Calculated properties

Q: What does PBEsol give for Zr2WN (P63/mmc)?
A: The lowest optical phonon at the zone centre (negative if imaginary) is -41.79 cm⁻¹.

Task: estimate the MACE-MPA-0 (machine-learned potential) result for Pd2NiSn (P4/mmm, tetragonal).
Answer: lowest optical phonon at the zone centre (negative if imaginary) 98.75 cm⁻¹

Q: What does PBEsol give for MgPtPdGa (Pmmm)?
A: The lowest optical phonon at the zone centre (negative if imaginary) is 95.17 cm⁻¹, the electron-phonon coupling constant λ is 0.403 and the electrons' mean free path at 300 K is 16.91 nm.

Task: estimate the r2SCAN result for PdNi2Ga (P4/mmm) (+0.8% biaxial strain in the (110) plane).
Answer: lowest optical phonon at the zone centre (negative if imaginary) 120.0 cm⁻¹

Q: What does PBEsol give for HfAl2Mn3 (P4/mmm) (remark: doubtful: it relaxed to a cell whose proportions differ from the given one's by over 8%)?
A: The lowest optical phonon at the zone centre (negative if imaginary) is 119.7 cm⁻¹.

Q: What does LDA give for Hg3CdSe2Te2 (R3m)?
A: The lowest optical phonon at the zone centre (negative if imaginary) is 16.98 cm⁻¹.

Task: estimate the PET-OMat-S (machine-learned potential) result for Sc3CuGa5 (P-62m).
Answer: lowest optical phonon at the zone centre (negative if imaginary) 88.79 cm⁻¹

Task: estimate the MACE-MPA-0 (machine-learned potential) result for Sr2Ga3Al4Si (P-4m2).
Answer: lowest optical phonon at the zone centre (negative if imaginary) 46.67 cm⁻¹

Q: What does r2SCAN give for PdAu2Zn2 (R-3m)?
A: The lowest optical phonon at the zone centre (negative if imaginary) is 92.03 cm⁻¹.

Q: What does HSE06 give for PtPdGe4 (P4/mmm, tetragonal) (lattice fixed to that of PtPdSn4)?
A: The lowest optical phonon at the zone centre (negative if imaginary) is 31.14 cm⁻¹.

Task: estimate the HSE06 result for RbAgSb2S4 (C2, monoclinic) (lattice fixed to that of RbKSb2S4) (remark: doubtful: a control may not isolate what it is meant to, or may not be quite as described).
Answer: lowest optical phonon at the zone centre (negative if imaginary) -72.97 cm⁻¹

Q: What does PBEsol give for NaSbSe2 (R-3m, rhombohedral)?
A: The lowest optical phonon at the zone centre (negative if imaginary) is 76.18 cm⁻¹.

Q: What does PBEsol give for ScRhPt2 (P4/mmm, tetragonal) (+1% axial strain in the [100] direction)?
A: The lowest optical phonon at the zone centre (negative if imaginary) is 121.8 cm⁻¹.

Q: What does PET-OMat-S (machine-learned potential) give for Ca2YS3 (P-3m1, trigonal)?
A: The lowest optical phonon at the zone centre (negative if imaginary) is 115.5 cm⁻¹.

Task: estimate the LDA result for Mg2Rh3In (Cmmm, orthorhombic).
Answer: lowest optical phonon at the zone centre (negative if imaginary) 78.17 cm⁻¹

Q: What does r2SCAN give for YAgSSe (R-3m, rhombohedral)?
A: The lowest optical phonon at the zone centre (negative if imaginary) is 50.69 cm⁻¹.